Calculated properties

A-type lanthana, Al–vacancy defect pair (Al$_\text{La}$–V$_\text{O}$), most favourable atomic arrangement for each defect charge; HSE06 (remark: the supercell may bias an open shell's anisotropy; it may have changed its form; not checked against measurements); (+2/+1) charge transition level above the VBM at +2% biaxial strain in the (001) plane 3.717 eV